Simulation summary

With optB88-vdW on rev-vdW-DF2 geometries, we obtain for an ordered monolayer of the carboxylic acid C12H24O3 (R-COOH → RCOO* + H*, R = 11-hydroxyundecyl, H* on a surface anion) on bare rutile SnO2(110) (remark: not checked against measurements; sensitive to the slab's thickness; a small difference, which magnifies errors; at one density or more, not every molecule is bonded to the surface; at one density or more, protons moved, so the layer isn't quite the equation's product) a differential reaction energy per molecule from 3.11 to 4.66 molecules/nm² (negative = favorable) of -2.4 eV.